DFT results

GaAl₃BAs₅ in R3m, -0.75% isotropic strain within the (0001) plane by HSE06 -> a-axis lattice constant 3.869 angstrom, unit-cell edge length c 48.24 angstrom, crystal density 4.270 g cm⁻³, mean nearest-neighbour (NN) spacing 2.329 angstrom, d_min(Ga–first shell) 2.403 angstrom, maximum distance from Ga to its first-shell neighbors 2.442 angstrom
SrIn₂I₄ in C2/m by r2SCAN+rVV10 -> a-axis lattice constant 15.24 angstrom, cell parameter along the b axis 4.736 angstrom, unit-cell edge length c 10.35 angstrom, crystal density 4.686 g cm⁻³, mean nearest-neighbour (NN) spacing 3.238 angstrom, conventional unit-cell parameter β 128.5 degrees
Cs2MoF5 in P4/mmm, -0.75% biaxial strain in the (001) plane by HSE06 (remark: not the ground state) -> a-axis lattice constant 6.705 angstrom, unit-cell edge length c 4.173 angstrom, crystal density 4.042 g cm⁻³, mean nearest-neighbour (NN) spacing 2.325 angstrom, d_min(F–first shell) 2.033 angstrom, maximum distance from F to its first-shell neighbors 2.087 angstrom
SrCF in C2/m by r2SCAN -> a-axis lattice constant 7.197 angstrom, cell parameter along the b axis 4.097 angstrom, unit-cell edge length c 7.235 angstrom, crystal density 3.711 g cm⁻³, mean nearest-neighbour (NN) spacing 2.076 angstrom, conventional unit-cell parameter β 95.52 degrees
GeSe (germanium(II) selenide) in R3̄m by r2SCAN+rVV10 -> a-axis lattice constant 3.758 angstrom, unit-cell edge length c 23.24 angstrom, crystal density 5.313 g cm⁻³, mean nearest-neighbour (NN) spacing 2.547 angstrom, d_min(Se–first shell) 2.547 angstrom, maximum distance from Se to its first-shell neighbors 2.547 angstrom; vs measured: GeSe (orthorhombic, Pnma): density 5.6 g/cm³ (298 K)
Ta₂Nb in I4/mmm by PBEsol -> a-axis lattice constant 3.280 angstrom, unit-cell edge length c 9.828 angstrom, crystal density 14.29 g cm⁻³, mean nearest-neighbour (NN) spacing 2.831 angstrom
ScIrGa₂ in Cmcm, at p = 3 GPa by r2SCAN -> a-axis lattice constant 4.189 angstrom, cell parameter along the b axis 9.586 angstrom, unit-cell edge length c 6.511 angstrom, crystal density 9.569 g cm⁻³, mean nearest-neighbour (NN) spacing 2.578 angstrom, d_min(Ir–first shell) 2.524 angstrom
HfSeH₂ in I4mm by r2SCAN -> a-axis lattice constant 3.435 angstrom, unit-cell edge length c 8.649 angstrom, crystal density 8.447 g cm⁻³, mean nearest-neighbour (NN) spacing 2.102 angstrom
Al5AsSb4 in Imm2, at 0.5 GPa by r2SCAN -> a-axis lattice constant 4.291 angstrom, cell parameter along the b axis 21.46 angstrom, unit-cell edge length c 6.054 angstrom, crystal density 4.152 g cm⁻³, mean nearest-neighbour (NN) spacing 2.586 angstrom, d_min(Sb–first shell) 2.650 angstrom
CaIrSn in P4/nmm, at p = 6 GPa by r2SCAN -> a-axis lattice constant 4.336 angstrom, unit-cell edge length c 6.882 angstrom, crystal density 9.009 g cm⁻³, mean nearest-neighbour (NN) spacing 2.787 angstrom, d_min(Sn–first shell) 2.657 angstrom, maximum distance from Sn to its first-shell neighbors 2.657 angstrom
AlN (aluminium nitride) in P4₂/mnm, at p = 6 GPa by r2SCAN -> a-axis lattice constant 5.223 angstrom, unit-cell edge length c 3.079 angstrom, crystal density 3.241 g cm⁻³, mean nearest-neighbour (NN) spacing 1.845 angstrom, d_min(Al–first shell) 1.845 angstrom, maximum distance from Al to its first-shell neighbors 1.893 angstrom; vs measured: AlN (hexagonal, P63mc) at ambient pressure: density 3.255 g/cm³ (298 K)
Mg5ZnTe6 in P-31m, -2% uniaxial strain along [0001] by HSE06 -> a-axis lattice constant 7.282 angstrom, unit-cell edge length c 6.653 angstrom, crystal density 5.177 g cm⁻³, mean nearest-neighbour (NN) spacing 2.927 angstrom, d_min(Zn–first shell) 2.912 angstrom, maximum distance from Zn to its first-shell neighbors 2.912 angstrom
ZrTaAl in Imma by r2SCAN -> a-axis lattice constant 5.323 angstrom, cell parameter along the b axis 5.451 angstrom, unit-cell edge length c 7.933 angstrom, crystal density 8.632 g cm⁻³, mean nearest-neighbour (NN) spacing 2.839 angstrom
Hf₂Ge in I4/mcm, -3% isotropic strain within the (001) plane by r2SCAN -> a-axis lattice constant 6.409 angstrom, unit-cell edge length c 5.373 angstrom, crystal density 12.93 g cm⁻³, mean nearest-neighbour (NN) spacing 2.742 angstrom, d_min(Hf–first shell) 2.770 angstrom, maximum distance from Hf to its first-shell neighbors 3.425 angstrom; vs measured: unstrained Hf2Ge (CuAl2 type, I4/mcm): a = 6.58, c = 5.37 Å
ZnTa₂N₄ in Fd3̄m by r2SCAN -> a-axis lattice constant 8.728 angstrom, crystal density 9.655 g cm⁻³, mean nearest-neighbour (NN) spacing 2.065 angstrom
LaBiAl2O6 in Imm2, +1.5% uniaxial strain along [100] by HSE06 -> a-axis lattice constant 5.446 angstrom, cell parameter along the b axis 7.482 angstrom, unit-cell edge length c 5.418 angstrom, crystal density 7.490 g cm⁻³, mean nearest-neighbour (NN) spacing 1.976 angstrom, d_min(Bi–first shell) 2.340 angstrom
GdYIr3Ga in R3m, at 8 GPa by PBEsol -> a-axis lattice constant 5.434 angstrom, unit-cell edge length c 11.86 angstrom, crystal density 14.66 g cm⁻³, mean nearest-neighbour (NN) spacing 2.657 angstrom, d_min(Y–first shell) 2.929 angstrom, maximum distance from Y to its first-shell neighbors 3.287 angstrom
Ba₂Zn₂BiSbF₂ in P4mm by r2SCAN -> a-axis lattice constant 4.486 angstrom, unit-cell edge length c 9.806 angstrom, crystal density 6.514 g cm⁻³, mean nearest-neighbour (NN) spacing 2.717 angstrom
MgInGaO₄ in R3m by r2SCAN -> a-axis lattice constant 3.342 angstrom, unit-cell edge length c 25.29 angstrom, crystal density 5.555 g cm⁻³, mean nearest-neighbour (NN) spacing 1.986 angstrom, d_min(O–first shell) 1.928 angstrom, maximum distance from O to its first-shell neighbors 2.189 angstrom
TiNi₅ in Cmmm, -3% [001] uniaxial strain by r2SCAN -> a-axis lattice constant 3.570 angstrom, cell parameter along the b axis 10.70 angstrom, unit-cell edge length c 3.455 angstrom, crystal density 8.589 g cm⁻³, mean nearest-neighbour (NN) spacing 2.463 angstrom, d_min(Ni–first shell) 2.453 angstrom
Fr₅CuO₂Te in P4/mmm, -1% isotropic strain within the (110) plane by HSE06 -> a-axis lattice constant 6.109 angstrom, unit-cell edge length c 9.622 angstrom, crystal density 6.189 g cm⁻³, mean nearest-neighbour (NN) spacing 2.750 angstrom, d_min(Cu–first shell) 1.796 angstrom, maximum distance from Cu to its first-shell neighbors 1.796 angstrom
V3Se2 in I4/mmm by r2SCAN+rVV10 -> a-axis lattice constant 3.159 angstrom, unit-cell edge length c 16.38 angstrom, crystal density 6.311 g cm⁻³, mean nearest-neighbour (NN) spacing 2.537 angstrom, average distance between V and its 10 nearest neighbours 2.655 angstrom
InHCl in I4/mmm, at 4 GPa by HSE06 -> a-axis lattice constant 4.014 angstrom, crystal density 4.107 g cm⁻³, maximum distance from Cl to its first-shell neighbors 3.001 angstrom
ordered BCl₁.₅I₁.₅ in Pm, at p = 3 GPa by HSE06+D3 -> a-axis lattice constant 6.189 angstrom, cell parameter along the b axis 6.442 angstrom, unit-cell edge length c 6.297 angstrom, crystal density 3.822 g cm⁻³, mean nearest-neighbour (NN) spacing 1.864 angstrom, d_min(Cl–first shell) 1.718 angstrom